DFT results

| compound | case | functional | remark | lower principal in-plane strain from the bulk's lattice (positive if tensile) [%] | higher principal in-plane strain from the bulk's lattice (positive if tensile) [%] | energy gained by relaxing the in-plane lattice [meV per cation] |
|---|---|---|---|---|---|---|
| free-standing ZrO2 slab (parent phase: polar orthorhombic Pca21, orientation: (010), cation layers: 2) | polar axis along c, in-plane lattice parameters relaxed, areas refer to the as-cut cell, clean surfaces | r²SCAN+rVV10 | not checked against measurements; the film left that phase as it relaxed, and what it became depends on the search | -10.31 | 7.83 | 483.0 |